Calculated properties

| formula | symmetry | system | functional | remark | result |
|---|---|---|---|---|---|
| intermediate that forms as the OH⁻ ion splits the Al–Sb bond of an aqueous Al(OH)2(H2O)-SbH2 cluster used to model AlSb | - | 3 further explicit waters, etchant at 1 mol/L, hydrolysis; at this point: with the bond broken and no new group other than water on the metal | B3LYP-D4/C-PCM | - | Al–Sb distance to the leaving group 4.484 Å |
| the aqueous conversion of [Sc(OH)4(H2O)2]⁻ (distorted octahedral, singlet) to [Sc(OH)4]⁻ (tetrahedral, singlet) | - | balanced by liquid water | PBE0-D3(BJ)/SMD//B3LYP-D4 with no outer waters | not checked against measurements | standard Gibbs energy change at 25 °C -22.6 kJ/mol |
| Si(001)-(2×1) with its surface layer replaced by Ge, otherwise H-covered | - | reaction SiH2* → Si* + H2(g) (elimination from an adsorbed fragment; the group's H leaves with one of its own H atoms) bridging neighbouring atoms of two dimers in one row (Ge and Ge), 2.36 nm² cell | HSE06-D3(BJ)//r2SCAN+rVV10 | not checked against measurements | forward activation energy 2.02 eV; energy barrier of the reverse surface reaction, from adsorbed products 0.82 eV |
| gaseous OsO2F2 | - | name: difluorodioxoosmium | binary-encounter-Bethe (BEB) theory on Hartree-Fock orbitals with an ωB97M-V threshold | not checked against measurements; Hartree-Fock's electronic state may differ from DFT's | total electron-impact ionization cross section at 12 eV 0.0568 Å²; total electron-impact ionization cross section at 15 eV 0.246 Å²; total electron-impact ionization cross section at 20 eV 1.05 Å²; total electron-impact ionization cross section at 30 eV 3.55 Å²; total electron-impact ionization cross section at 50 eV 6.27 Å²; total electron-impact ionization cross section at 70 eV 7.41 Å² |
| hydroxylated ZrO2 (monoclinic) (-111), 4.5 bridging OH/nm^2 | - | reaction O-H* + TiCl4 → O-TiCl3* + HCl (first ligand exchange), 1.33 nm² cell | r2SCAN+rVV10 | not checked against measurements | adsorption energy before reaction (negative if bound) -2.87 eV; E(separated products) − E(separated reactants) -1.94 eV; E(adsorbed products) − E(separated reactants), before desorption -2.39 eV; desorption energy E_des (gaseous product) 0.45 eV |
| rutile SnO2 | P42/mnm | In on Sn's site next to interstitial H, in its lowest form at each charge | HSEsol | not checked against measurements | transition level ε(+/0) measured from the VBM 0.17 eV; pressure coefficient of ε(+1/0) − EV -6 meV/GPa; pressure coefficient of the (+1/0) transition level relative to the conduction band, as depth below the CBM 60 meV/GPa |
| orthorhombic Pbca (antipolar) Hf0.5Zr0.5O2 doped with Ge at a 6.25% cation-site fraction and made O-deficient by uncompensated vacancies on 3.12% of O sites | - | stress-free, one quasi-random Hf15Zr15Ge2O62 cell | r2SCAN+rVV10 | - | effective coordination number around O 3.4; mean bond length at O sites 2.129 Å |
| monoclinic (P21/c) ZrO2 with Ga on 6.25% of the cation sites and compensating vacancies on 1.56% of the O sites | - | stress-free, one quasi-random Zr30Ga2O63 cell | DFT (PBEsol) | not checked against measurements | minimum pseudocubic lattice parameter 5.130 Å; intermediate pseudo-cubic cell parameter 5.177 Å; longest pseudocubic lattice parameter 5.306 Å |
| bare Mo(110) | - | reaction Mo(PhEt)2 → Mo(PhEt)* + PhEt* (Mo(PhEt)2 = bis(ethylbenzene)molybdenum) at a full inhibitor layer of acetylacetone (enol) (bound by Hacac → C5H7O2* + ½ H2; 3.3 per nm²), less one molecule per cell,, 1.54 nm² cell | r2SCAN+rVV10 | not checked against measurements; a spectator ligand has slipped on or left its metal; other bonds change too | ΔEr for forming the adsorbed products from the non-interacting reactants -0.47 eV |
| pristine Cu2O(111) | - | ordered monolayer of the alcohol C10H5F17O (R-OH → RO* + H*, R = 1H,1H,2H,2H-perfluorodecyl, H* on a surface anion), 3.23 molecules per nm², 1 per cell | rev-vdW-DF2 | a non-stoichiometric surface may be more stable; protons moved, so the layer isn't quite the equation's product; includes a rearrangement of the surface | n(gauche) for the tail bonds 0 per cell; avg. no. of bonds to substrate 1 per molecule; length of the bond between the molecule's oxygen atom and the surface copper atom 1.95 Å |
| perovskite modification of CaTiO3 | - | (001) film clamped to the lattice of SrMoO3, space group Pmn21, pseudocubic axes a ≤ b | DFT (LDA) | not checked against measurements | mean Ti polar displacement along the a axis 0.138 Å; b component of the average Ti polar displacement 0.138 Å; c component of the average Ti polar displacement 0.000 Å |
| trigonal silica | P3121, No. 152 | α-quartz structure, in uniaxial strain normal to (0001), lateral lattice held | HSE06 on r2SCAN geometries | on a coarse k-mesh that may miss the band edges | energy gap Eg at the strain of maximum r2SCAN stress 2.27 eV |